{"formula": "a shorted capacitor of polar (Pca21) Hf0.5Zr0.5O2 (111) between Pt(111) electrodes", "case": "6 cation planes thick, ordered alloy, fcc Pt strained to fit the film, abrupt single-domain model, polarization counted from cubic fluorite, with La in place of all the outermost cations and 1/2 O removed for each outermost cation at its top interface, at the top electrode", "xc": "RPBE on r²SCAN+rVV10 geometries", "remark": "the same calculation in r2SCAN+rVV10 missed its lab check; an electrode reconstructed; includes any change in the interface's bonding", "electron barrier change ΔΦn upon polarization switching (away from the electrode minus toward it) [eV]": 0.36}
{"formula": "a shorted capacitor of polar (Pca21) Hf0.5Zr0.5O2 (001) between Ti-ended TiN(111) electrodes", "case": "8 cation planes thick, ordered alloy, rock-salt TiN strained to fit the film, abrupt single-domain model, polarization counted from cubic fluorite, with W in place of the metal of the electrode's first plane at its top interface, at the top electrode", "xc": "r²SCAN+rVV10", "remark": "this method missed its lab check; includes any change in the interface's bonding", "electron barrier change ΔΦn upon polarization switching (away from the electrode minus toward it) [eV]": -0.27, "effective screening length [Å]": -0.023}
{"formula": "orthorhombic (Pca2_1) Hf0.5Zr0.5O2(001) ferroelectric capacitor with W(110) electrodes at zero bias", "case": "8 cation planes thick, ordered alloy, bcc W strained to fit the film, abrupt single-domain model, polarization counted from cubic fluorite, with 1/2 H added for each outermost cation at its top interface, at the top electrode", "xc": "LDA on r²SCAN+rVV10 geometries", "remark": "the same calculation in r2SCAN+rVV10 missed its lab check; includes any change in the interface's bonding", "electron barrier change ΔΦn upon polarization switching (away from the electrode minus toward it) [eV]": -0.10}